Calculated properties

Formula	System	Theory	Remark	log10(net TOF / s⁻¹) at 150 °C, without competing reactions	log10(net TOF / s⁻¹) at 250 °C, without competing reactions	log10(net TOF / s⁻¹) at 350 °C, without competing reactions
amorphous Si3N4 with 4.3 NH2 and 4.3 NH per nm²	reaction N-H* + HfCp(OMe)3 → N-Hf(C5H5)(OMe)2* + MeOH (HfCp(OMe)3 = (cyclopentadienyl)trimethoxohafnium) at a full inhibitor layer of acetic acid (bound by AcOH + NH2* → C2H3O2* + NH3; 4.3 per nm²), less one molecule per cell,, 1.16 nm² cell, gas at 10 Pa	transition-state theory on optB88-vdW//r2SCAN+rVV10	not checked against measurements; its edge-sharing tetrahedra may be unusually reactive; one patch of a glass that a learned potential made; the slab has a lower form; with estimated vibrations	-4.5	-4.9	-5.1
bare Cu(111) slab	reaction HfCl4 → HfCl3* + Cl* at a full inhibitor layer of benzotriazole (bound by benzotriazole → C6H4N3* + ½ H2; 4.7 per nm²), less one molecule per cell,, cell footprint 1.48 nm², gas pressure set to 10 Pa	transition-state theory on optB88-vdW//r2SCAN+rVV10	not checked against measurements; the inhibitors move aside, over an unknown barrier; the product can fall back, so it assumes a further step that takes 1 s; with estimated vibrations	-12.1	-10.3	-10.5
amorphous HfO2 surface bearing 6.7 OH groups per nm²	reaction O-H* + HfCp(NMe2)3 → O-Hf(C5H5)(NMe2)2* + HNMe2 (HfCp(NMe2)3 = (cyclopentadienyl)tris(dimethylamido)hafnium) at a full inhibitor layer of butanoic acid (bound by nPrCOOH + OH* → C4H7O2* + H2O; 5.0 per nm²), cell footprint 1.19 nm², gas pressure set to 10 Pa	transition-state theory on ωB97M-V//r2SCAN+rVV10	not checked against measurements; from a constrained structure, not a true saddle; one patch of a glass that a learned potential made; the final products' energy is unknown; with estimated vibrations	-98.4	-80.9	-69.1
amorphous SiO2 surface bearing 4.1 OH groups per nm²	reaction [C2H3O2]* + Mo(NtBu)2(NMe2)2 → NMe2* + [C2H3O2]Mo(NtBu)2(NMe2) (Mo(NtBu)2(NMe2)2 = bis(tert-butylimido)bis(dimethylamido)molybdenum) at a full inhibitor layer of acetic acid (bound by AcOH + OH* → C2H3O2* + H2O; 3.4 per nm²), cell footprint 1.45 nm², gas pressure set to 10 Pa	transition-state theory on rev-vdW-DF2//r2SCAN+rVV10	not checked against measurements; from a constrained structure, not a true saddle; one patch of a glass that a learned potential made; the slab has a lower form; with estimated vibrations	-12.2	-10.7	-9.7